First-principles data

When the (001) surface plane of Ti₅Co₆Cu [Immm] (6.0 Å film) is calculated with r²SCAN, the density of electronic states g(E) within roughly 0.2 eV on either side of the Fermi level is 1.002 states/eV per atom.
When the (112̄0) surface plane of Rh₂NiAl₄ [R3̄m] (10.3 Å film) is calculated with HSE06, the density of electronic states g(E) within roughly 0.2 eV on either side of the Fermi level is 0.327 states/eV per atom.
We ran HSE06 on a film with its surfaces parallel to the (111) planes of TaRh₃ (about 11 Å thick, with Pd for the outermost Rh) and found that its density of electronic states g(E) within roughly 0.2 eV on either side of the Fermi level is 0.522 states/eV per atom.
When SrAuP [P6̄m2] is calculated with HSE06, the density of electronic states g(E) within roughly 0.2 eV on either side of the Fermi level is 0.153 states/eV per atom and the mean Fermi velocity ⟨vF⟩ is 4.538 10⁵ m/s.